Calculated properties

| Compound | Case | Theory | Remark | Result |
|---|---|---|---|---|
| near-interface Si dangling bond (three Si–C back bonds) in model 2 of polar-face 4H-SiC/SiO₂ after Cl addition | 0.8 Å into the 4H-SiC from interface 1, the Si face, (0001), of 4H-SiC against SiO2 | HSE06 | one site in one model; the site was built around H, so may be tight; a lower structure may be missing; not checked against measurements | E_bind of Cl (isolated-atom reference, positive = stable against loss of the atom), same charge 0 with and without the atom 2.62 eV; E_b(Cl) (free-atom reference, E_F = E_V of 4H-SiC, positive if bound) 0.85 eV; Cl removal energy referenced to the free atom at E_F = (E_c + E_v)/2 of 4H-SiC (positive if bound) 2.41 eV; Cl binding energy relative to the gas-phase atom (positive when bound, electron chemical potential at the 4H-SiC CBM) 2.41 eV |
| a Ga dangling bond (backed by three N) with added Cl near the interface of SiO2 on GaN(1-100) | 0.6 Å into the GaN from interface 1 | HISS | one site in one model; the site was built around H, so may be tight; a lower structure may be missing; the passivant also bonds to other atoms; its depth differs with its charge; not checked against measurements | binding energy with respect to free atomic chlorine (positive if favorable) for a Fermi level at the GaN valence band edge 0.86 eV |
| near-interface Ge2O≡Ge• center with added Cl in GeO₂/Ge(001) | 0.8 Å into the Ge from interface 1 | HSE06 | one site in one model; the site was built around H, so may be tight; a lower structure may be missing; not checked against measurements | E_bind of Cl (isolated-atom reference, positive = stable against loss of the atom), same charge 0 with and without the atom 2.63 eV; binding energy E_b with respect to a free Cl atom (E_F at the Ge VBM, E_b > 0 if bound) 2.63 eV; binding energy relative to an isolated Cl atom with the Fermi level at Ge midgap (positive = bound) 2.55 eV; E_bind (isolated Cl atom reference, E_F = E_CBM(Ge), > 0 if bound) 2.22 eV |
| an O vacancy with added Cl near the interface of amorphous La2O3 on amorphous SiO2 | 0.5 Å into the amorphous La2O3 from interface 1 | HSE06 | one site in one model; a nearby site is lower; a lower state of another sort isn't counted; a lower structure may be missing; not checked against measurements | dissociation energy for release of a free Cl atom, E_F = E_VBM of a-La₂O₃ 2.73 eV |
| SiO2 on Si0.5Ge0.5(001) strained to Si | Si dangling bond (backed by two Si and one Ge, a centre of the Pb family) with added Cl near the interface, 0.9 Å into the Si0.5Ge0.5 from interface 1 | HSE06 | one site in one model; the site was built around H, so may be tight; a lower structure may be missing; not checked against measurements | E_bind of Cl (isolated-atom reference, positive = stable against loss of the atom), same charge 0 with and without the atom 3.80 eV; binding energy with respect to free atomic chlorine (positive if favorable) for a Fermi level at the Si₀.₅Ge₀.₅ valence band edge 3.80 eV; binding energy with respect to free atomic chlorine for a mid-gap Fermi level in Si₀.₅Ge₀.₅ (positive means favourable) 3.74 eV; E_bind(Cl) (isolated-atom reference, exothermic positive, E_F = E_CBM of Si₀.₅Ge₀.₅) 3.37 eV |
| N dangling bond (backed by two Si) with added Cl near the interface of nitrided SiO2 on Si(001) | 2.0 Å into the amorphous SiO2 from interface 2 | HSE06 | one site in one model; the site was built around H, so may be tight; a lower structure may be missing; not checked against measurements | E_bind of Cl (isolated-atom reference, positive = stable against loss of the atom), same charge 0 with and without the atom 1.42 eV; binding energy E_b with respect to a free Cl atom (E_F at the Si VBM, E_b > 0 if bound) 1.18 eV; binding energy relative to an isolated Cl atom with the Fermi level at Si midgap (positive = bound) 0.62 eV; E_bind (isolated Cl atom reference, E_F = E_CBM(Si), > 0 if bound) 0.05 eV |
| silicon dangling bond back-bonded to three N atoms with an Cl atom added, near the interface of Si₃N₄ on the polar faces of Al₀.₂₅Ga₀.₇₅N | 1.0 Å into the amorphous Si3N4 from interface 2, the N face, (000-1), of Al0.25Ga0.75N against Si3N4 | HSE06 | one site in one model; the site was built around H, so may be tight; a lower structure may be missing; not checked against measurements | E_bind of Cl (isolated-atom reference, positive = stable against loss of the atom), same charge 0 with and without the atom 3.73 eV; binding energy with respect to free atomic chlorine (positive if favorable) for a Fermi level at the Al₀.₂₅Ga₀.₇₅N valence band edge 0.50 eV; binding energy with respect to free atomic chlorine for a mid-gap Fermi level in Al₀.₂₅Ga₀.₇₅N (positive means favourable) 2.36 eV; E_bind(Cl) (isolated-atom reference, exothermic positive, E_F = E_CBM of Al₀.₂₅Ga₀.₇₅N) 3.45 eV |